Computed values

B0.967Mn0.033N (#194), random alloy by r²SCAN+rVV10 (remark: The cell didn't keep the structure that is given, since its atoms moved up to 1.1 Å from their sites, so its values are those of a distorted form) -> mean lengths of the given structures bonds (B–N) 1.45 Å, mean lengths of the given structures bonds (Mn–N) 1.85 Å
Sr(Pt0.25Cu0.75)2Sb2 (#129), random alloy by r2SCAN meta-GGA (remark: The cell didn't keep the structure that is given, since the atoms of one kind of site moved 0.24 Å together, so its values are those of a distorted form) -> mean lengths of the given structures bonds (Pt–Sb) 2.70 Å, mean lengths of the given structures bonds (Cu–Sb) 2.67 Å
BN0.946P0.054 (#194), random alloy by r²SCAN+rVV10 (remark: The cell didn't keep the structure that is given, since its atoms moved up to 1.3 Å from their sites, the atoms of one kind of site moved 0.44 Å together and it was strained by 11%, so its values are those of a distorted form; The semilocal gap was 0.07 eV narrower at other k-points than at the end members' valleys, so the gap is too wide by about that) -> mean lengths of the given structures bonds (B–N) 1.45 Å, mean lengths of the given structures bonds (B–P) 1.85 Å
(Y0.979Sb0.021)2O3 (#206), random alloy by r2SCAN meta-GGA (remark: The cell didn't keep the structure that is given, since the atoms of one kind of site moved 0.13 Å together, so its values are those of a distorted form) -> mean lengths of the given structures bonds (Y–O) 2.29 Å, mean lengths of the given structures bonds (Sb–O) 2.36 Å
Pb0.756Ge0.244Se (Fm-3m), random alloy by r²SCAN+rVV10 (remark: The cell didn't keep the structure that is given, since the atoms of one kind of site moved 0.10 Å together, so its values are those of a distorted form) -> mean lengths of the given structures bonds (Pb–Se) 3.07 Å, mean lengths of the given structures bonds (Ge–Se) 2.95 Å
Pb0.5Sc0.5S (#225), random alloy by r²SCAN+rVV10 (remark: The cell didn't keep the structure that is given, since its atoms moved up to 1.8 Å from their sites and it was strained by 10%, so its values are those of a distorted form) -> mean lengths of the given structures bonds (Pb–S) 3.39 Å, mean lengths of the given structures bonds (Sc–S) 2.76 Å
SrHf0.25Sn0.75O3 (#140), random alloy by r2SCAN meta-GGA (remark: The cell didn't keep the structure that is given, since the atoms of one kind of site moved 0.32 Å together, so its values are those of a distorted form) -> mean lengths of the given structures bonds (Hf–O) 2.07 Å, mean lengths of the given structures bonds (Sn–O) 2.06 Å
B0.75Al0.25N (#194), random alloy by r²SCAN+rVV10 (remark: The cell didn't keep the structure that is given, since its atoms moved up to 1.1 Å from their sites, so its values are those of a distorted form) -> mean lengths of the given structures bonds (B–N) 1.47 Å, mean lengths of the given structures bonds (Al–N) 1.80 Å
B0.625Ga0.375N (#194), random alloy by r²SCAN+rVV10 (remark: The cell didn't keep the structure that is given, since its atoms moved up to 1.1 Å from their sites, so its values are those of a distorted form) -> mean lengths of the given structures bonds (B–N) 1.48 Å, mean lengths of the given structures bonds (Ga–N) 1.85 Å
W0.25Au0.75 (#229), random alloy by r2SCAN meta-GGA (remark: The cell didn't keep the structure that is given, since its atoms lie 0.45 Å (rms) from their sites and it was strained by 13%, so its values are those of a distorted form) -> mean lengths of the given structures bonds (W–W) 2.75 Å, mean lengths of the given structures bonds (W–Au) 2.91 Å, mean lengths of the given structures bonds (Au–Au) 2.91 Å
Ag3As0.25P0.75O4 (#218), random alloy by r2SCAN meta-GGA (remark: The cell didn't keep the structure that is given, since the atoms of one kind of site moved 0.28 Å together, so its values are those of a distorted form) -> mean lengths of the given structures bonds (As–O) 1.70 Å, mean lengths of the given structures bonds (P–O) 1.55 Å
Zn0.743Pb0.257Se (#216), random alloy by r2SCAN meta-GGA (remark: The cell didn't keep the structure that is given, since its atoms moved up to 1.6 Å from their sites and it was strained by 9%, so its values are those of a distorted form) -> mean lengths of the given structures bonds (Zn–Se) 2.51 Å, mean lengths of the given structures bonds (Pb–Se) 2.98 Å
V0.75Ti0.25O2 (Pmma), random alloy by r²SCAN+U (remark: The cell didn't keep the structure that is given, since the atoms of one kind of site moved 0.11 Å together, so its values are those of a distorted form) -> mean lengths of the given structures bonds (V–O) 1.94 Å, mean lengths of the given structures bonds (Ti–O) 1.96 Å
Mn0.233Zn0.767Ni (#221), random alloy by r2SCAN meta-GGA (remark: The cell didn't keep the structure that is given, since it was strained by 9%, so its values are those of a distorted form) -> mean lengths of the given structures bonds (Mn–Ni) 2.50 Å, mean lengths of the given structures bonds (Zn–Ni) 2.49 Å
Zn0.933Sn0.067O (#186), random alloy by r2SCAN meta-GGA (remark: The cell didn't keep the structure that is given, since its atoms moved up to 1.1 Å from their sites, so its values are those of a distorted form; The semilocal gap was 0.29 eV narrower at other k-points than at the end members' valleys, so the gap is too wide by about that) -> mean lengths of the given structures bonds (Zn–O) 1.98 Å, mean lengths of the given structures bonds (Sn–O) 2.28 Å
Co0.5Fe1.5MnAl (Fm-3m), random alloy by r2SCAN meta-GGA (remark: The cell didn't keep the structure that is given, since it was strained by 9%, so its values are those of a distorted form) -> mean lengths of the given structures bonds (Co–Mn) 2.49 Å, mean lengths of the given structures bonds (Co–Al) 2.49 Å, mean lengths of the given structures bonds (Fe–Mn) 2.58 Å, mean lengths of the given structures bonds (Fe–Al) 2.58 Å
(Cu0.75In0.25)2O (#224), random alloy by r2SCAN meta-GGA (remark: The cell didn't keep the structure that is given, since its atoms moved up to 1.4 Å from their sites, so its values are those of a distorted form) -> mean lengths of the given structures bonds (Cu–O) 1.86 Å, mean lengths of the given structures bonds (In–O) 2.48 Å
Ga0.633Ru0.367Sb (#216), random alloy by r²SCAN+rVV10 (remark: The cell didn't keep the structure that is given, since its atoms moved up to 2.6 Å from their sites and it was strained by 10%, so its values are those of a distorted form) -> mean lengths of the given structures bonds (Ga–Sb) 2.93 Å, mean lengths of the given structures bonds (Ru–Sb) 2.64 Å
Zn0.629Pb0.371Te (#216), random alloy by r²SCAN+rVV10 (remark: The cell didn't keep the structure that is given, since its atoms moved up to 1.3 Å from their sites and it was strained by 11%, so its values are those of a distorted form) -> mean lengths of the given structures bonds (Zn–Te) 2.66 Å, mean lengths of the given structures bonds (Pb–Te) 3.13 Å
(Lu0.1Bi0.9)2Sn2O7 (#227), random alloy by r2SCAN meta-GGA (remark: The cell didn't keep the structure that is given, since the atoms of one kind of site moved 0.35 Å together, so its values are those of a distorted form) -> mean lengths of the given structures bonds (Lu–O) 2.48 Å, mean lengths of the given structures bonds (Bi–O) 2.59 Å
SrHf0.25Zr0.75O3 (#140), random alloy by r2SCAN meta-GGA (remark: The cell didn't keep the structure that is given, since the atoms of one kind of site moved 0.36 Å together, so its values are those of a distorted form) -> mean lengths of the given structures bonds (Hf–O) 2.08 Å, mean lengths of the given structures bonds (Zr–O) 2.10 Å
(Y0.35Sc0.65)2Si2O7 (#12), random alloy by r2SCAN meta-GGA (remark: The cell didn't keep the structure that is given, since the atoms of one kind of site moved 0.12 Å together, so its values are those of a distorted form) -> mean lengths of the given structures bonds (Y–O) 2.26 Å, mean lengths of the given structures bonds (Sc–O) 2.13 Å
SrMo0.75Co0.25O3 (P4/mmm), random alloy by r²SCAN+U (remark: The cell didn't keep the structure that is given, since the atoms of one kind of site moved 0.19 Å together, so its values are those of a distorted form; One of its two starts of the spins gave no result, and may have been far lower, so its energies are only upper limits) -> mean lengths of the given structures bonds (Mo–O) 1.99 Å, mean lengths of the given structures bonds (Co–O) 2.08 Å
Ag3As0.75P0.25O4 (#218), random alloy by r2SCAN meta-GGA (remark: The cell didn't keep the structure that is given, since the atoms of one kind of site moved 0.27 Å together, so its values are those of a distorted form) -> mean lengths of the given structures bonds (As–O) 1.70 Å, mean lengths of the given structures bonds (P–O) 1.55 Å
Ga0.733As0.267P (#216), random alloy by r2SCAN meta-GGA (remark: The cell didn't keep the structure that is given, since its atoms moved up to 0.9 Å from their sites and it was strained by 7%, so its values are those of a distorted form) -> mean lengths of the given structures bonds (Ga–P) 2.37 Å, mean lengths of the given structures bonds (As–P) 2.54 Å
(Ga0.75Y0.25)2Se3 (#9), random alloy by r2SCAN meta-GGA (remark: The cell didn't keep the structure that is given, since its atoms moved up to 1.9 Å from their sites, so its values are those of a distorted form) -> mean lengths of the given structures bonds (Ga–Se) 2.43 Å, mean lengths of the given structures bonds (Y–Se) 2.81 Å
Pb0.733Zn0.267Te (Fm-3m), random alloy by r²SCAN+rVV10 (remark: The cell didn't keep the structure that is given, since its atoms moved up to 1.1 Å from their sites, so its values are those of a distorted form) -> mean lengths of the given structures bonds (Pb–Te) 3.26 Å, mean lengths of the given structures bonds (Zn–Te) 3.15 Å
Ga0.75P0.25N (#186), random alloy by r2SCAN meta-GGA (remark: The cell didn't keep the structure that is given, since its atoms moved up to 1.6 Å from their sites, so its values are those of a distorted form) -> mean lengths of the given structures bonds (Ga–N) 2.00 Å, mean lengths of the given structures bonds (P–N) 2.04 Å
Ga1.5Rh0.5Se3 (Cc), random alloy by r2SCAN meta-GGA (remark: The cell didn't keep the structure that is given, since its atoms moved up to 1.0 Å from their sites, so its values are those of a distorted form) -> mean lengths of the given structures bonds (Ga–Se) 2.43 Å, mean lengths of the given structures bonds (Rh–Se) 2.42 Å
In0.75Mo0.25N (#186), random alloy by r2SCAN meta-GGA (remark: The cell didn't keep the structure that is given, since its atoms moved up to 1.2 Å from their sites, so its values are those of a distorted form) -> mean lengths of the given structures bonds (In–N) 2.23 Å, mean lengths of the given structures bonds (Mo–N) 2.02 Å
(Lu0.25Bi0.75)2Sn2O7 (#227), random alloy by r2SCAN meta-GGA (remark: The cell didn't keep the structure that is given, since the atoms of one kind of site moved 0.31 Å together, so its values are those of a distorted form) -> mean lengths of the given structures bonds (Lu–O) 2.46 Å, mean lengths of the given structures bonds (Bi–O) 2.58 Å
Te(O0.625S0.375)2 (#92), random alloy by r2SCAN meta-GGA (remark: The cell didn't keep the structure that is given, since its atoms moved up to 1.7 Å from their sites and it was strained by 5%, so its values are those of a distorted form) -> mean lengths of the given structures bonds (Te–O) 1.90 Å, mean lengths of the given structures bonds (Te–S) 2.37 Å